When SbSO (No. 139) (-1% [110] uniaxial strain) is calculated with PET-MAD-S 1.6 (machine-learned potential) (remark: without LO-TO splitting), the highest-frequency Γ mode without LO–TO splitting is 534 1/cm.
When In$_{6}$NP$_{4}$As (No. 156) is calculated with LC-ωPBE, the calculated energy band gap is 4.2 eV.
We ran LDA on Li2ZrGeN2O2 (Pmm2) (remark: doubtful: it includes the strain energy of another functional's geometry) and found that its ΔE$_{f}$ is -1.8 eV/atom.
When ordered K$_{0.2}$Na$_{0.8}$F (No. 166) is calculated with PET-MAD-S 1.6 (machine-learned potential), the B$_{0}$ is 47 GPa.
We ran r²SCAN on TaNbWRu (P4mm) and found that its atomic volume is 16 A^3/atom.
We ran SCAN+rVV10 on Ti$_{3}$C$_{2}$Sn MAX phase (No. 194) and found that its atomic volume is 13 A^3/atom.
When Ga₄TeSeS₂ (No. 8) (ε_biax = -1% in the (100) plane) is calculated with rVV10 (remark: without LO-TO splitting), the highest-frequency Γ mode without LO–TO splitting is 320 1/cm.
We ran PBEsol on BeZnPbSiAs$_{4}$ (No. 82) and found that its atomic volume is 22 A^3/atom.
We ran PBEsol+DMFT on ordered Hf$_{0.25}$Ti$_{0.75}$P (No. 221) and found that its largest screened d-shell local moment in the paramagnetic phase is 0.168 μ_B, its maximum short-time (τ = 0) d-shell moment is 1.608 μ_B and its quasiparticle mass enhancement 1/Z is 1.180.
When Au$_{3}$SnBiSb (No. 63) is calculated with LDA (remark: doubtful: the cell and its end members may not have kept one structure), the mixing enthalpy with respect to I4/mmm Au$_{3}$SnSb$_{2}$ and I4/mmm Au$_{3}$SnBi$_{2}$ is -10.59 meV atom⁻¹.
When kesterite Cu2ZnGeS4 (I-4) (+3% biaxial strain in the (110) plane) is calculated with MACE-MPA-0+D3(BJ) (machine-learned potential) (remark: without LO-TO splitting), the highest-frequency Γ mode without LO–TO splitting is 344 1/cm.
When LaPtGa3 (I4mm) is calculated with PET-OMAD-S (machine-learned potential), the elastic constant C$_{44}$ is 31.38 GPa, the ν$_{H}$ is 0.351, the longitudinal sound speed in the polycrystalline material is 3.763 km s⁻¹, the transverse wave speed c$_{T}$ in a polycrystalline solid is 1.803 km s⁻¹ and the Debye temperature derived from elastic moduli is 224.2 K.
When ordered Sr$_{0.75}$Ca$_{0.25}$O (No. 215) is calculated with HSE06 (remark: doubtful: it includes the strain energy of another functional's geometry), the mixing enthalpy with respect to F$\bar{4}$3m CaO and F$\bar{4}$3m SrO is 9.715 meV atom⁻¹.
We ran r²SCAN on LaCu2Ag3 (P6/mmm) and found that its ΔE$_{f}$ is -0.1 eV/atom.
We ran SCAN0 on B$_{2}$CTe (No. 122) (at 5 GPa) and found that its calculated energy band gap is 1.7 eV.
When Na2TiTeO6 (Fm-3m) is calculated with MACE-MPA-0 (machine-learned potential), the Hill shear modulus is 99.79 GPa, the polycrystalline Young's modulus (Hill) is 246.1 GPa, the elastic constant C$_{11}$ is 315.3 GPa, the elastic constant C$_{12}$ is 72.59 GPa, the elastic constant C$_{44}$ is 87.53 GPa and the ν$_{H}$ is 0.233.